At the r²SCAN level, CdBe2O3 (space group C2/c) shows a formation enthalpy of -2.36 eV/atom.
According to r2SCAN+rVV10, V2MoO8 (space group P2_1/m) has a formation enthalpy of -2.32 eV/atom.
At the r²SCAN level, LaYCrO6 (space group Cc) shows a formation enthalpy of -3.02 eV/atom.
According to r2SCAN+rVV10, KAlSiSe4 (space group I222) has a formation enthalpy of -1.02 eV/atom.